| Formula | Symmetry | Case | Theory | Remark | Result |
|---|---|---|---|---|---|
| 4H-SiC:Sb (P63mc, [Sb] = 1.3×10²¹ cm⁻³, 2.78% of Si sites) | - | periodic array of neutral dopants, site beside 4 C (quasi-cubic), at the undoped r2SCAN lattice, site symmetry 3m, no spin-orbit coupling | TASK on r²SCAN geometries | not checked against measurements; another form is close in energy, and other methods may prefer it | Fermi level position above the CBM (pristine host, same electron density, compensating jellium) 0.433 eV |
| gaseous RuMeCl2 | - | name: dichloro(methyl)ruthenium | CCSD(T)//ωB97X-D3(BJ) | not checked against measurements | IE_v 9.26 eV; EA (vertical) 2.36 eV; electron affinity E(optimized neutral) − E(optimized anion) 2.50 eV; VDE of the anion 2.63 eV |
| non-crystalline HfO2 with 6.7 surface OH groups per square nanometer | - | reaction [C5H7O2]* + Ru(tmm)(CO)3 → [C5H7O2]Ru(tmm)(CO)2* + CO (Ru(tmm)(CO)3 = tricarbonyl(trimethylenemethane)ruthenium) at a full inhibitor layer of acetylacetone (enol) (bound by Hacac + OH* → C5H7O2* + H2O; 3.3 per nm²), less one molecule per cell,, 1.19 nm² cell | HSE06-D3(BJ)//r²SCAN+rVV10 | not checked against measurements; one patch of a glass that a learned potential made | reaction energy with the products still adsorbed, referenced to the separated reactants 0.80 eV; ΔE, separated reactants → separated products 0.96 eV |
| non-crystalline In–Ga–Zn oxide with [In]:[Ga]:[Zn] = 1:1:2 | - | Ga atom (bonded to 4 O; 3.36 Å from the defect) at interstitial H (charge -1; as a hydroxyl; nearest metals Ga at 2.4 Å, In at 2.6 Å, Zn at 2.9 Å, Ga at 3.1 Å and Ga at 3.3 Å) | DFT-r2SCAN | not checked against measurements; a learned potential made the glass; metals trap two of the electrons, and in HSE06 such forms are almost never as stable as charge +1; includes a lasting rearrangement of the glass; without the cell's charged background, about 0.2 eV higher per unit of positive charge; with the core hole its sign may differ | Ga 1s binding energy shift in the initial-state approximation, relative to the Ga mean in the pristine film -0.25 eV; initial-state ΔBE(Ga 1s) vs. the same atom without the defect 0.08 eV |
| bare W(110) | - | Cl atom (in AlCl; bonded to Al) of reacted AlCl3 (split into AlCl (on W) and 2 × Cl (on W)), coverage 0.88 per nm² | r²SCAN ΔSCF on r²SCAN+rVV10 geometries | not checked against measurements; other products may be lower | ΔBE_initial(Cl 2p3/2) vs. Cl bonded to Al in AlCl3(g), with Φ of the adsorbate-free surface added -0.64 eV |
| an isolated pair of neutral P and Lu atoms | - | lowest electronic state found, relative to the separate atoms | scalar-relativistic MP2 | not checked against measurements | two-body interaction energy at 0.45 Å separation 2088.4 eV; two-body interaction energy at 0.5 Å separation 1506.0 eV; two-body interaction energy at 0.6 Å separation 817.7 eV; two-body interaction energy at 0.7 Å separation 479.4 eV; two-body interaction energy at 0.8 Å separation 296.7 eV; two-body interaction energy at 0.9 Å separation 187.8 eV |
| gas-phase reaction TaCl3(OiPr)2 → TaCl2(OiPr)2 + Cl | - | - | a collision-limit estimate on PBE0-D3(BJ) | not checked against measurements | maximum possible log10 k∞ at 200 °C, k∞ in s⁻¹ -27.1; maximum possible log10 k∞ at 300 °C, k∞ in s⁻¹ -19.3; maximum possible log10 k∞ at 400 °C, k∞ in s⁻¹ -13.8 |
| reaction Mo(N(CH3)2)4(g) + 4 CH3OH(g) → Mo(s) + 4 HCN(g) + 4 CO(g) + 12 H2(g) + 4 CH3(g) | - | - | r²SCAN+rVV10//rev-vdW-DF2 | this method missed its lab check, putting depositions too far uphill | reaction energy without zero-point or thermal corrections 20.65 eV; thermodynamic driving force as ΔG of reaction at 200 °C, each gas at 1 bar 4.70 eV; thermodynamic driving force as ΔG of reaction at 300 °C, each gas at 1 bar 2.10 eV; thermodynamic driving force as ΔG of reaction at 400 °C, each gas at 1 bar -0.54 eV |
| α-cristobalite SiO2(101) with 4.9 single silanols per nm² | - | reaction O-Hf(NEtMe)3* + MeNH2 → O-Hf(NHMe)(NEtMe)2* + HNEtMe (co-reactant's ligand exchange; following O-H* + Hf(NEtMe)4 → O-Hf(NEtMe)3* + HNEtMe; the grafted Hf is bonded to one O and one OH of the surface), 1.63 nm² cell | r²SCAN+rVV10 | this method missed its lab check on barriers; a barrierless path may exist; a lower path may exist; other bonds change too | reverse activation energy from the adsorbed products 0.97 eV |
| InGaZnO4 | P2/m | substitutional S on the O site (S_O), Ga and Zn ordered in rows, charge +3, spin 1/2, on the O site with 3 In and 1 Zn at a mean 2.12 Å, about C1 symmetry, nucleus: Ga with 5 O at 1.86 to 2.15 Å, 4.13 Å from the atom with the most spin | r²SCAN on HSE06 geometries | this charge is never the stable one; the isotropic part lacks core polarization; in a test radical the isotropic part was over 25% off the all-electron value | Fermi contact term for ⁶⁹Ga -5.92 MHz; anisotropic part (A∥ − a_iso)/2 of the ⁶⁹Ga hyperfine interaction -0.26 MHz |
| non-crystalline In–Ga–Zn oxide with [In]:[Ga]:[Zn] = 1:3:2 | - | In atom (bonded to 5 O; to 6 O without the defect; 2.44 Å from the defect) at an O vacancy holding one H (charge -1; as H on metal; the missing O was bonded to 1 In, 1 Ga and 1 Zn; nearest metals Zn at 1.5 Å, Ga at 1.6 Å, In at 2.4 Å, Ga at 3.1 Å and Zn at 3.3 Å) | DFT-r2SCAN | such values missed their lab check, which had only other elements; a learned potential made the glass; the structure isn't a minimum in HSE06; metals trap two of the electrons, and in HSE06 such forms are almost never as stable as charge +1 | nuclear quadrupole interaction constant C_Q(¹¹⁵In) -203 MHz; η (EFG) 0.50 |
| an O vacancy holding two H in amorphous In-Ga-Zn oxide (In:Ga:Zn = 2:1:2) | - | - | DFT-r2SCAN | a learned potential made the glass; not checked against measurements; the RPA puts such levels lower in energy | site-to-site standard deviation of the +2/0 thermodynamic transition level 0.12 eV; SD of the (+2/0) CTL over sites, with any downhill hop taken in both charge states 0.13 eV |
| exit-channel complex of the gas-phase MoO2I2 + Si2H6 → MoO2(SiH3)I + SiH3I silylation | - | singlet | PW6B95-D3(BJ)//ωB97X-D3(BJ) | not checked against measurements | enthalpy minus the summed enthalpies of the isolated reactants, all at 298 K 34.1 kJ/mol |
| gas-phase reaction MgI2 + NH3 → MgI(NH2) + HI | - | - | CCSD(T)//PBE0-D3(BJ) | not checked against measurements | ΔrH(298 K) 130.8 kJ/mol |
| the reaction HCO* → CO* + H* on Ru(10-11) | - | - | r²SCAN+rVV10//rev-vdW-DF2 | not checked against measurements | Δ_rE for separately adsorbed species -0.71 eV |
| RuO4 adsorbed on β-Si3N4(0001) with 6.0 NH2 and 6.0 NH per nm² | - | coverage 0.67 per nm², intact | HSE06-D3//r²SCAN+rVV10 | not checked against measurements; the program warned about an electronic state; the gap nearly closes, so it's sensitive to the cell and method | binding energy to the surface (negative if bound) -0.46 eV |
| protonolysis channel of the gas-phase WCl6 + CH3CH(CH3)OH reaction leading to W(CH3CH(CH3)O)Cl5 + HCl | - | - | transition-state theory with Eckart tunneling on r²SCAN-D4//ωB97X-D3(BJ) (ωB97X-V for some structures) | the same calculation in ωB97M-V missed its lab check on rates | log₁₀[k_∞(100 °C)/(cm³ molec⁻¹ s⁻¹)] -22.8; log₁₀[k_∞(200 °C)/(cm³ molec⁻¹ s⁻¹)] -21.1; log₁₀[k_∞(300 °C)/(cm³ molec⁻¹ s⁻¹)] -20.0; log₁₀[k_∞(400 °C)/(cm³ molec⁻¹ s⁻¹)] -19.2 |
| non-crystalline In–Ga–Zn oxide with [In]:[Ga]:[Zn] = 1:1:4 | - | O atom (bonded to 4 Zn; 3.60 Å from the defect) at interstitial H (charge +1; as a hydroxyl; nearest metals Ga at 2.5 Å, Zn at 2.5 Å, Zn at 2.5 Å, Zn at 2.6 Å and Zn at 2.9 Å) | HSE06 on r²SCAN geometries | such values missed their lab check; a learned potential made the glass | ¹⁷O quadrupole coupling C_Q (eQV_zz/h) 1.35 MHz |
| C2H6* → 2 CH3* on Si-terminated NbSi2(10-12) | - | - | harmonic transition-state theory on RPBE//rev-vdW-DF2 | - | 300 °C reverse rate constant per site at unit coverages, log10(k/s⁻¹) -9.3; log10 of the reaction probability per incident gas molecule at 300 °C -23.7 |
| the aqueous cleavage of the Ga-N bond of [Ga(OH)3-NH2]⁻ (a cluster model of GaN in an alkali) by HF with H3O⁺ | - | 3 further explicit waters, etchant at 1 mol/L, its parts already together, a path on which the metal first binds the new group | ωB97M-V/SMD//B3LYP-D4 | this method missed its lab check; includes the metal's uptake of water; the metal may hold too few waters | relative electronic energy of the pre-reactive complex (separated reactants set to zero) -196.9 kJ/mol; electronic energy ΔE of the first TS (formation of the gallium-fluorine bond) with the isolated reactants as zero -189.1 kJ/mol; electronic energy of the intermediate (bond intact, new non-water ligand on the metal) relative to separated reactants -222.1 kJ/mol; second-step (Ga–N bond scission) transition-state electronic energy relative to the reactants at infinite separation -178.0 kJ/mol; ΔE_el(separated reactants → product complex) -226.7 kJ/mol |
| reaction Rh(acac)* → Rh* + acac* on Si-terminated MnP-type RhSi(011) (axes b < a < c) | - | acac: acetylacetonate | RPBE//rev-vdW-DF2 | the saddle is mainly another motion than the bond's breaking; the top lies below the separated reactants or products | energy barrier for the surface reaction from the adsorbed initial state 0.97 eV |
| gas-phase reaction Zr(OMe)4(SMe2) → Zr(OMe)4 + Me2S | - | - | r²SCAN-D4//PBE0-D3(BJ) | not checked against measurements | ΔH_diss(298 K) of the bond 41.2 kJ/mol |
| gaseous CF3CH(O)CF3 | - | - | ωB97M-V//ωB97X-D3(BJ) | not checked against measurements | electron affinity E(optimized neutral) − E(optimized anion) 3.32 eV |
| bare Si(100) in the p(2×2) buckled-dimer reconstruction | - | surface Si atom (bonded to 3 Si; level with the surface's top heavy atom; one of 4 alike) | r²SCAN on r²SCAN+rVV10 geometries | - | ground-state q_Bader(Si) 0.29 e; Bader charge on Si in the core-hole state, including the charge of the hole -0.95 e |
| gaseous Ti(OEt)4 | - | name: tetraethoxotitanium | ωB97X-D3(BJ) | - | Ti Hirshfeld charge 0.62 e; least positive Hirshfeld charge on one ethoxo ligand -0.16 e; most positive Hirshfeld charge on one ethoxo ligand -0.15 e |
| clean (111) surface of copper | - | reaction RuO4 → RuO3* + O* at a full inhibitor layer of methanethiol (bound by MeSH → CH3S* + ½ H2; 6.1 per nm²), 1.48 nm² cell | r²SCAN+rVV10 | - | Bader charge on the reacting Ru atom in the transition state 1.66 e; Bader charge on the reacting O atom in the transition state -1.05 e |
| Ti(CH2)(CH3)Cp2 adsorbed on Si/Ti-terminated C54-TiSi2(131) (axes a < b < c) | - | - | rev-vdW-DF2 | - | longest C–C bond in the adsorbed species 1.42 angstrom |
| the aqueous conversion of [In(NH3)2(OH)(H2O)3]²⁺ (distorted octahedral, singlet) to [In(NH3)2(OH)(H2O)2]²⁺ (trigonal bipyramidal, singlet) | - | balanced by liquid water | r²SCAN-D4/SMD//B3LYP-D4 with no outer waters | not checked against measurements | ΔG°(25 °C) 13.6 kJ/mol |
| Si + Nb system (two neutral atoms in free space) | - | lowest electronic state found, spin-unrestricted | scalar-relativistic r²SCAN | - | net number of unpaired electrons at 0.5 Å 1; net number of unpaired electrons at 0.6 Å 1; net number of unpaired electrons at 0.7 Å 1; net number of unpaired electrons at 0.8 Å 1; net number of unpaired electrons at 0.9 Å 1; net number of unpaired electrons at 1 Å 1 |
| an isolated pair of neutral Al and Ni atoms | - | lowest electronic state found, relative to the separate atoms | scalar-relativistic r²SCAN | not checked against measurements | two-body interaction energy at 1.8 Å separation -1.330 eV; two-body interaction energy at 2 Å separation -2.020 eV |
| Ga3≡N• dangling bond near the SiO2/polar GaN interfaces | - | 0.8 Å into the GaN from interface 2, the N face, (000-1), of GaN against SiO2, total charge 0, reaction: N-H → bare N + H on a nearby anion | RPBE + transition-state theory with a kT/h prefactor | one path at one site in one model; not checked against measurements | base-10 logarithm of the zero-point-corrected forward rate in s⁻¹ at 125 °C -1.1; base-10 logarithm of the zero-point-corrected forward rate in s⁻¹ at 400 °C 4.8 |
| Zn + Te system (two neutral atoms in free space) | - | lowest electronic state found, spin-unrestricted | scalar-relativistic r²SCAN | - | ⟨S²⟩ value at R = 1.3 Å 0.00; ⟨S²⟩ value at R = 1.4 Å 0.00; ⟨S²⟩ value at R = 1.5 Å 0.00; ⟨S²⟩ value at R = 1.6 Å 0.00; ⟨S²⟩ value at R = 1.8 Å 0.00; ⟨S²⟩ value at R = 2 Å 0.00 |